First-principles data

Calculations on Sr2PtAu2 (space group C2/m) with r2SCAN yield a heat of formation of -0.81 eV/atom.
With r2SCAN, we obtain for B2Mg3Rh5 (space group P4/mbm) an imaginary part of the interband dielectric function at 3 eV of 10 and an imaginary part of the interband dielectric function at 5 eV of 6.5.